First-principles data

- self-trapped holes (a peroxide at charge +2) in amorphous InGaZnO4, on atoms within a few Å of an O site at the top of the valence band, originally bonded to Zn at 1.91 Å, In at 2.04 Å, In at 2.10 Å, Fermi level at the conduction band minimum, against the perfect film: HSE06 (relaxed in HSE06) (remark: a learned potential made the glass; not checked against measurements, and a related check on crystals missed; one site in one model) formation energy at charge +2 3.13 eV, formation energy at charge +1 1.78 eV